Calculated properties

With DFT (r2SCAN), we obtain for BaO7Rh4S (space group Cm) (middle pair) (remark: doubtful: the cells may differ in a second way, such as a distortion that only some of them made, so their differences needn't come from the stated change) a shortest distance between the two S atoms of 3.333 Å. Calculations on Ag2Pt4SSe7 (space group P1) (middle pair) with DFT (r2SCAN) yield a shortest distance between the two S atoms of 3.750 Å. Calculations on Ca4LaY3Te7S (space group P1) (close pair) with DFT (r2SCAN) yield a shortest distance between the two S atoms of 4.172 Å. With r2SCAN+rVV10, we obtain for Ca3I16Mn6S2 (space group C2/m) (close pair) a shortest distance between the two S atoms of 3.034 Å. With DFT (r2SCAN), we obtain for YSc6Se7S (space group Pmm2) (far pair) a shortest distance between the two S atoms of 6.665 Å.